Calculated properties

crystal & symmetry & case & theory & remark & smallest-magnitude principal value of the ⁷⁵As hyperfine tensor [MHz] & intermediate-magnitude principal value of the ⁷⁵As hyperfine tensor [MHz] & largest-magnitude principal value of the ⁷⁵As hyperfine tensor [MHz] \\
\hline
zinc-blende GaAs & F-43m & vacancy of As next to a vacancy of Ga, charge +1, spin 1/2, about Cs symmetry, nucleus: As with 4 Ga at 2.45 to 2.47 Å, 4.08 Å from the atom with the most spin, mean of 2 alike & DFT-HSE06 & sensitive to the k-mesh; the isotropic part lacks core polarization; in a test radical the isotropic part was over 25% off the all-electron value & -3.61 & -4.60 & 52.3 \\
alpha-quartz SiO2 & P3221 & As on Si's site next to a vacancy of O, charge 0, spin 1/2, about C1 symmetry, nucleus: As with 3 O at 1.77 to 1.78 Å, part of the defect, 2.93 Å from the atom with the most spin & DFT-HSE06 & the isotropic part lacks core polarization; in a test radical the isotropic part was over 25% off the all-electron value & 1630 & 1684 & 1787 \\